Within DFT (r2SCAN), hexagonal Ti2Cu3Ag (No. 187) is found to have a formation energy from the elements of -0.02 eV atom⁻¹.

hexagonal Na2AgInSe2 (No. 187) was studied in DFT (LDA), where its formation energy from the elements equals -0.49 eV atom⁻¹.

trigonal KInMo2O8 (No. 164) was studied in rMS-RPBEl, where its formation energy from the elements equals -1.86 eV atom⁻¹.

Within LAK, tetragonal Hf4PtCu (No. 123) is found to have a formation energy from the elements of -0.46 eV atom⁻¹.

Within PET-MAD-S 1.6 (machine-learned potential), hexagonal Ta3Te4 (No. 176) is found to have a formation energy from the elements of -0.39 eV atom⁻¹.

RbFeO6Cl (P312) was studied in DFT (r2SCAN), where its formation energy from the elements equals -0.51 eV atom⁻¹.

orthorhombic Ti2PtRuSi2 (No. 31) was studied in MACE-MPA-0 (machine-learned potential), where its formation energy from the elements equals -0.95 eV atom⁻¹.

tetragonal RuCuSn (No. 129) was studied in PET-MAD-S 1.6 (machine-learned potential), where its formation energy from the elements equals 0.21 eV atom⁻¹.

Within DFT (r2SCAN), tetragonal Ir2CuAl (No. 99) is found to have a formation energy from the elements of -0.23 eV atom⁻¹.

rhombohedral NaAsS2 (No. 166) was studied in DFT (PBEsol), where its formation energy from the elements equals -0.57 eV atom⁻¹.

rhombohedral In3GaAlAs5 (No. 160) was studied in DFT (r2SCAN), where its formation energy from the elements equals -0.42 eV atom⁻¹.

Within DFT (r2SCAN), AgAuS2 (C2/m) (remark: doubtful: it includes the strain energy of another functional's geometry) is found to have a formation energy from the elements of -0.14 eV atom⁻¹.

Within DFT (r2SCAN), cubic Y6SnGeC2 (No. 225) is found to have a formation energy from the elements of -0.76 eV atom⁻¹.

Within PET-OMat-S (machine-learned potential), orthorhombic ZrCoZn (No. 74) is found to have a formation energy from the elements of -0.25 eV atom⁻¹.

monoclinic Mn2W (No. 12) was studied in AM05 (remark: doubtful: it includes the strain energy of another functional's geometry), where its formation energy from the elements equals 0.12 eV atom⁻¹.

Within hybrid DFT (HSE06), rhombohedral Zr3C2 (No. 167) is found to have a formation energy from the elements of -0.75 eV atom⁻¹.

Within DFT (PBEsol), tetragonal LaCo2SiGe (No. 107) is found to have a formation energy from the elements of -0.71 eV atom⁻¹.

Within PET-MAD-S 1.6 (machine-learned potential), orthorhombic In2GaAlP4 (No. 25) is found to have a formation energy from the elements of -0.48 eV atom⁻¹.

Within hybrid DFT (HSE06), hexagonal LiRh6Si4 (No. 187) is found to have a formation energy from the elements of -0.98 eV atom⁻¹.

rhombohedral LaPdGaAl (No. 160) was studied in PET-OMAD-S (machine-learned potential), where its formation energy from the elements equals -0.73 eV atom⁻¹.

Within r2SCAN+D3(BJ)-ATM+SOC, orthorhombic InSc2Al2N5 (No. 44) (remark: doubtful: it includes the strain energy of another functional's geometry) is found to have a formation energy from the elements of -1.38 eV atom⁻¹.

tetragonal Cs2NbF4 (No. 139) was studied in DFT (PBEsol), where its formation energy from the elements equals -2.28 eV atom⁻¹.

monoclinic Ga2AlTe3 (No. 12) was studied in rVV10, where its formation energy from the elements equals -0.36 eV atom⁻¹.

cubic CoCu (No. 221) was studied in DFT (r2SCAN), where its formation energy from the elements equals 0.31 eV atom⁻¹.